Computed values

Compound; Space group; Theory; Calculated band gap [eV]
In7PAs6; No. 146; WC; 0.0